First-principles data

InGaZnO4 in the amorphous state, O atom (bonded to 2 In and 1 Zn; to 3 In and 1 Zn without the defect; 2.78 Å from the defect) at interstitial H (charge -1; as H on metal; nearest metals In at 1.8 Å, In at 1.9 Å, Ga at 3.1 Å, Ga at 3.2 Å and Zn at 3.4 Å) | HSE06 on r2SCAN geometries (remark: such values missed their lab check; a learned potential made the glass; usually not the lowest form at this charge; includes a lasting rearrangement of the glass) | ¹⁷O C_Q 5.61 MHz
a-Ga-Zn-O (cation ratio Ga:Zn = 1:5), O atom (bonded to 2 Ga and 1 Zn; 3.38 Å from the defect) at an O vacancy holding one H (charge +1; as H on metal; the missing O was bonded to 1 Ga and 3 Zn; nearest metals Zn at 1.5 Å, Zn at 2.1 Å, Zn at 2.1 Å, Ga at 2.4 Å and Zn at 3.4 Å) | LAK on r2SCAN geometries (remark: such values missed their lab check; a learned potential made the glass) | ¹⁷O C_Q 3.76 MHz
amorphous mixed oxide of indium, gallium and zinc in the atomic proportions 3:1:1, O atom (bonded to 1 In and 2 Ga; 3.60 Å from the defect) at an O vacancy (charge +2; the missing O was bonded to 3 In and 1 Ga; nearest metals Ga at 2.1 Å, In at 2.5 Å, In at 2.5 Å, In at 2.7 Å and In at 3.3 Å) | r2SCAN (remark: such values missed their lab check; a learned potential made the glass) | ¹⁷O C_Q 4.89 MHz | electric-field-gradient (EFG) asymmetry η 0.62